| Crystal | Space group | System | measured | Theory | Electron work function [eV] |
|---|---|---|---|---|---|
| LaPdSb₂ | P4/nmm | (103) slab | - | r2SCAN+rVV10 | 4.02 |
| PtAu2Sn4 | C2/m | (100) surface | - | RPBE | 4.19 |
| Mn5Si3-type Y₅Si₃ | - | (101̄2) slab | Y5Si3 (P63/mcm): work function 3.5 eV | r2SCAN meta-GGA | 3.39 |
| HfSe | P6̄m2 | (0001) slab | - | r2SCAN meta-GGA | 4.89 |
| Mg₄Al | C2/m | (512̄) slab | - | r2SCAN+rVV10 | 3.80 |
| Ca₃Ni₃Zn | Cmcm | (021) slab, no spin | - | r2SCAN+rVV10 | 2.89 |
| NbCuSi | P4/nmm | (110) slab | - | r2SCAN meta-GGA | 4.48 |
| C40 tantalum disilicide | - | (101̄2) slab | TaSi2 (P6222): work function 4.71 eV (298 K) | r2SCAN meta-GGA | 4.87 |
| TiP-type zirconium monophosphide | - | (101̄0) slab | - | r2SCAN meta-GGA | 4.05 |
| alpha-tantalum hemicarbide | - | (011̄3) slab | - | r2SCAN+rVV10 | 4.16 |
| Ti4N | Cmmm | (010) surface | - | r2SCAN meta-GGA | 3.87 |
| TiVCu₂ | P4/nmm | (103) slab | - | r2SCAN meta-GGA | 4.03 |
| Pd₃Ge | I4/mcm | (100) slab | - | RPBE | 4.22 |
| NiZnGa | P42/mmc | (100) surface, no spin | - | r2SCAN meta-GGA | 4.43 |
| ScWSi | P6̄2m | (101̄1) slab | - | DFT-LDA | 4.19 |
| PrRhAl | Pnma | (210) surface | - | r2SCAN meta-GGA | 3.45 |